Simulation summary

| Compound | Space group | Theory | Electrons per atom (filled shells, Te 5s) | Band centre from the valence band top (filled shells, Te 5s) [eV] | Electrons per atom (filled shells, Te 5p) | Band centre from the valence band top (filled shells, Te 5p) [eV] | Electrons per atom (filled shells, O 2p) | Band centre from the valence band top (filled shells, O 2p) [eV] |
|---|---|---|---|---|---|---|---|---|
| MnGeTeO$_6$ | P$\bar{3}$1c | r2SCAN+U | 0.7 | -10.38 | 1.3 | -6.12 | 5.0 | -3.40 |